With r2SCAN, we obtain for O interstitial in 3:2:1 (In:Ga:Zn) amorphous In-Ga-Zn oxide (electron chemical potential at the CBM, ½O2 as the reservoir) (remark: a learned potential made the glass; not checked against measurements, and a related check on crystals missed) a standard deviation of the formation energy over sites, charge state -2 of 0.28 eV.
With r2SCAN + T-matrix and Boltzmann transport, we obtain for interstitial Fe in corundum (aluminum(III) oxide) (RTA at 300 K, q = +1, S = 3/2, n_def = 1×10²⁰ cm⁻³, without phonon–carrier scattering) (remark: this method missed its lab check on dopants that give free carriers; the defect's scattering is probably a little low; leaves out scattering by the defect's spin or reorientation) an upper cutoff frequency for 50% of the cumulative phonon thermal conductivity of 3.9 THz and a phonon mean free path (MFP) at which cumulative κ reaches 50% of the total of 52 nm.
With B3LYP-D4/C-PCM, we obtain for intermediate 1 on the pathway for Si-N bond scission in Si(OH)3-NHSi(NH2)3 (Si₃N₄ cluster model) by HF plus H3O⁺ in water (3 further explicit waters, etchant at 1 mol/L, its parts already together, associative path; at this point: adduct) a Si–N distance to the leaving group of 1.760 Å, a Si–F distance to the incoming group of 1.747 Å and an angle θ between the newly formed bond and the bond to the leaving group (LG) of 89 degrees.
Calculations on the surface reaction Si3H8* → SiH3SiH2SiH2* + H* on the (111) face of NiSi with mixed Ni–Si termination and 1.9 preadsorbed OCH(CH3)CH2N(CH3)2 per nm² (1.54 nm² cell, dmap: 1-dimethylamino-2-propoxide) with rev-vdW-DF2 (remark: this method missed its lab check on clean surfaces' barriers; the layer rearranges into a lower form than its reference; the layer has a lower arrangement that the search missed; getting through the layer probably has a higher barrier; no saddle, as the path falls straight to the products) yield an energy at the proposed path's maximum minus that of the non-interacting adsorbed products of 1.29 eV.
With BEEF-vdW on rescaled rev-vdW-DF2 geometries, we obtain for subsurface interstitial N under the Ru(10-11) surface (1.5 N atoms/nm², most stable site 2.15 to 4.3 Å deep) (remark: the same calculation in rev-vdW-DF2 missed its lab check on pure metals) an absorption energy of N relative to NH3(g) − 3/2 H2(g) (negative = exothermic) of 2.62 eV and an energy relative to the N adatom of 2.68 eV.
With r2SCAN, we obtain for a defect pair of a substitutional P impurity at the Si site and a substitutional Ti impurity at the Si site in beta-trisilicon tetranitride (charge -2, C1 symmetry, local vibrational mode: the only one found about its light atoms, mostly of atoms other than the defect's P, in a phonon gap) a fraction of the mode's kinetic energy on one N atom 1.74 Å from the defect P atom of 0.49, a kinetic energy fraction of the mode localized on a Si atom near the defect of 0.09, a fraction of the mode's kinetic energy on one N atom 1.66 Å from the defect P atom of 0.06 and a KE(defect P)/KE(mode) of 0.05.
Calculations on gaseous Cr(C5H7O3)3 (C5H7O3 has SMILES COC(=O)C=C(C)[O-]) (from the crystal with space group P-1, Z = 2 per primitive cell, hypothetical packing taken from the Al analogue) with rev-vdW-DF2 yield a total dipole moment μ_tot of 2.42 D, a smallest harmonic vibrational wavenumber ν̃_min of 11 cm⁻¹ and an average Cr-O bond distance of 1.961 Å.
Calculations on a Ga atom (neighbours O at 1.89, 1.92, 1.93 and 2.17 Å; H at 1.59 Å; nearest metal Ga at 2.93 Å; 1.59 Å from the defect) at an O vacancy holding one H (charge -1; as H on metal; the missing O was bonded to 3 Ga; nearest metals Ga at 1.4 Å, Ga at 1.5 Å, Ga at 2.6 Å, Ga at 2.8 Å and Ga at 3.4 Å) in glassy Ga2O3 with LAK ΔSCF on r2SCAN geometries (remark: not checked against measurements; a learned potential made the glass; the structure isn't a minimum in HSE06; metals trap two of the electrons; without the cell's charged background, about 0.2 eV higher per unit of positive charge) yield a core-electron binding energy shift ΔCEBE of Ga 2p from the Ga mean in the defect-free film of -0.25 eV.
Calculations on a substitutional Mn impurity at the Si site in 3C-carborundum (3C polytype, charge -1, spin 2, about Cs symmetry, nucleus: Si with 4 C at 1.86 to 1.90 Å, 3.07 Å from the atom with the most spin, mean of 4 alike, the lower in isotropic coupling's size of 2 such) with PBEsol on HSE06 geometries yield an integrated spin magnetization in the atom's Voronoi volume of 0.022 electrons.
With ωB97M-V/SMD//B3LYP-D4, we obtain for the first intermediate in the aqueous cleavage of the Si-O bond of Si(OH)F2-OSi(OH)3 (a cluster model of SiO2) by F⁻ with NH4⁺ (3 further explicit waters, etchant at 1 mol/L, its parts already together, associative path; at this point: adduct) a Wiberg bond index (WBI) for the Si-O bond to the departing group of 0.68, a partial charge on the central Si from IAO population analysis of 2.00 e and a partial charge on the leaving oxygen from intrinsic atomic orbital analysis of -1.03 e.
Calculations on an extra Co atom in amorphous Al2SiO5 (charge +1, Fermi level at mid-gap, mean over cells' lowest sites) with HSE06 on r2SCAN geometries (remark: not checked against measurements; a learned potential made the glass) yield a solution energy relative to an isolated Co atom of -2.70 eV.
Calculations on the reaction In(CH3CN)2* + 3 F* → In vacancy + InF3(CH3CN)2(g) at a top In atom (originally bonded to 6 F) on InF3(01-12) (in-plane supercell area: 1.17 nm2) with rev-vdW-DF2//r2SCAN+rVV10 (remark: not checked against measurements; a state may be metastable) yield a ΔE_des of the etch product of 3.53 eV.
Calculations on zinc substituting for hafnium near the interface of amorphous HfO2 on amorphous In3GaZn2O8 (d = 0.9 Å from interface 2 into a-HfO2, local coordination 8 × O) with HSE06 (remark: one site in one model; a metastable level; includes a wider rearrangement of the stack; involves a charge at which the stack's own anions bond to each other; not converged with the cell's size; this method missed its lab check; includes rebonding) yield a total mass-weighted displacement, +2/+1 of 8.4 amu^½ Å.
Calculations on Ga on As's site next to N on As's site in zinc-blende GaAs [F-43m] (charge +1, spin 1/2, about C1 symmetry, nucleus: Ga with 3 As at 2.43 to 2.45 Å and 1 Ga at 2.56 Å, 2.56 Å from the atom with the most spin) with HSE06 yield an integrated spin magnetization in the atom's Voronoi volume of 0.203 electrons, a s-projected spin magnetization within the atom's PAW sphere of 0.017 electrons, a net p-electron spin within the atom's projector augmented-wave sphere of 0.154 electrons and a N_d↑ − N_d↓ in the atom's PAW sphere of 0.013 electrons.
With HSE06, we obtain for interstitial Al in Si2N2O [Cmc21] (in the lowest form on its migration path) (remark: not checked against measurements) a defect relaxation volume in charge state +3 at E_F = E_VBM of -23.9 Å^3 and a relaxation volume for q = +3, E_F at the CBM of 3.9 Å^3.
Calculations on a Ga atom (bonded to 3 O at 1.97 to 2.15 Å and 2 Sb at 2.68 to 2.73 Å; 0.5 Å into the GaSb from the interface) in a stack of Al2O3 on the Ga-terminated GaSb(001) surface with r2SCAN ΔSCF on HSE06 geometries (remark: atoms' shifts narrowly missed their lab check; one small model of the interface) yield a Ga 2p binding energy shift relative to the average inside the GaSb layer of 0.74 eV.